Computed values

Crystal & Symmetry & Case & Functional & Remark & Result \\
\hline
FeGa$_{2}$Te$_{4}$ & P-42m, no. 111 & -1.2% axial strain in the [001] direction & PET-OMat-S (machine-learned potential) & not the ground state & lowest optical phonon frequency at Γ (imaginary shown as negative) 50.71 cm^-1 \\
LiFeSeS & I2$_{1}$2$_{1}$2$_{1}$, no. 24 & - & HSE & not the ground state; doubtful & heat of formation -0.27 eV/atom \\